DFT results

Calculations on the 16 non-hydroxyl O atoms (those within 4 Å of the defect) at interstitial H (charge +1; as a hydroxyl; nearest metals Ga at 2.4 Å, Ga at 2.5 Å, Ga at 2.6 Å, Ga at 2.6 Å and Ga at 2.7 Å) in Ga2O3 (amorphous) with r2SCAN (remark: not checked against measurements; a learned potential made the glass; without the cell's charged background, about 0.2 eV higher per unit of positive charge) yield a mean initial-state O 1s binding-energy shift (relative to the same atoms without the defect) of 0.13 eV.

With harmonic transition-state theory on RPBE//rev-vdW-DF2, we obtain for Si2H6* ⟶ SiH3SiH2* + H* at the Si-terminated (011) facet of PtSi (lattice constants b < a < c) a log10 of the backward rate constant in s⁻¹ (300 °C, per site at unit coverages) of -0.7 and a log10 of the reaction probability per collision from the gas (300 °C) of -7.2.

Calculations on Ce on Li's site in ferroelectric LiNbO3 in R3c with r2SCAN (remark: this charge state isn't settled) yield a distance from the Ce atom to its nearest neighbour, O (charge -2) of 2.19 Å and a displacement of the Ce atom from the lattice site (charge -2) of 0.60 Å.

Calculations on the Pt(C2H4)(CO)2⁻ + CO⁺ ion-pair channel of gas-phase Pt(C2H4)(CO)3 under electron impact with ωB97M-V//ωB97X-D3(BJ) (remark: not checked against measurements) yield a thermochemical threshold energy at 0 K of 14.05 eV.

Calculations on SiCl3N(C(CH3)(NCH(CH3)2))(CH(CH3)2) on the Co/Si-terminated CoSi2(110) surface with detailed balance with unit sticking on optB88-vdW//rev-vdW-DF2 (remark: the same calculation in rev-vdW-DF2 missed its lab check on binding energies; a lower, chelated state may have been missed) yield a log10 of the desorption rate constant in s⁻¹ (200 °C) of 11.1, a log10 of the desorption rate constant in s⁻¹ (300 °C) of 12.4 and a log10 of the desorption rate constant in s⁻¹ (400 °C) of 13.2.

With rev-vdW-DF2, we obtain for the loss of one Cl atom from adsorbed BHCl2 to the Mo(110) surface, leaving BHCl* and Cl* (remark: this method missed its lab check) an activation barrier from the adsorbed reactant of 0.04 eV and an energy of the transition state relative to the gas-phase reactant of -2.36 eV.

With r2SCAN, we obtain for zincblende AlN with 8.33% of the cations replaced by Be and 8.33% of the anions by O (stress-free, one quasi-random Al44Be4N44O4 cell) (remark: not checked against measurements) an energy relative to the wurtzite phase of 44.4 meV per formula unit.

With r2SCAN ΔSCF, we obtain for F at the O position neighboring Ge at the Si position in α-quartz SiO2 (charge +1, atom: F with 1 Si at 1.70 Å and 1 Ge at 1.95 Å, part of the defect) (remark: such values missed their lab check, which had only other elements) a core-level F 1s binding-energy shift (relative to F on O's site at charge +1) of -0.77 eV, an initial-state part of the F 1s shift (relative to F on O's site at charge +1) of -0.54 eV and a final-state (screening) part of the F 1s shift (relative to F on O's site at charge +1) of -0.23 eV.